First-principles data

Formula & Method & Remark & Log10 of the rate of crossing the barrier through the sheet in s⁻¹ (per opening, from the gas at 1 bar, 25 °C) & Log10 of the rate of crossing the barrier through the sheet in s⁻¹ (per opening, from the gas at 1 bar, 400 °C) \\
\hline
one H2O molecule on free-standing graphene with a four-atom hole (one C and its three neighbours) & transition-state theory on rev-vdW-DF2 on r2SCAN+rVV10 geometries & not checked against measurements; assumes that the spin changes freely; rough, by a factor of ten or more; no tunnelling & -48.8 & -19.0 \\